Computed values

We ran HSE on a pair made of hydrogen at an interstitial site and a substitutional platinum impurity (H_i–Pt_Si) in silicon (μ_tot(q = 0) = 1 μB, μ_tot(q = -1) = 0 μB) (remark: the spin is unsure; other motions may carry the capture; the carrier changes its orbital on the way; such barriers missed their lab check, and real ones can be far lower) and found that its Eb (Marcus), electron capture, q = 0 is 0.17 eV.
When iridium on the hafnium site (IrHf) in m-hafnium dioxide (μ_tot(q = +1) = 0 μB, μ_tot(q = 0) = 1 μB) is calculated with DD-r2SCAN (remark: the spin is unsure; a lower electronic state was found; such barriers missed their lab check, and real ones can be far lower), the Eb (Marcus), electron capture, q = +1 is 1.70 eV.
We ran HSE on tantalum at an interstitial site (Ta_i) in 4H-silicon carbide (μ_tot(q = +3) = 0 μB, μ_tot(q = +2) = 1 μB) (remark: such barriers missed their lab check, and real ones can be far lower) and found that its Eb (Marcus), electron capture, q = +3 is 1.47 eV, its classical thermal barrier for hole capture from the 1D configuration-coordinate model, starting charge state +2 is 0.38 eV and its Marcus-theory energy barrier to hole capture, initial charge +2 is 0.26 eV.
We ran r²SCAN on Ga on N's site in wurtzite GaN (space group P63mc) (net spin 3 μB at charge +1 and 2 μB at charge 0) (remark: such barriers missed their lab check, and real ones can be far lower) and found that its Eb (Marcus), electron capture, q = +1 is 0.03 eV, its classical thermal barrier for hole capture from the 1D configuration-coordinate model, starting charge state 0 is 0.64 eV and its Marcus-theory energy barrier to hole capture, initial charge 0 is 0.52 eV.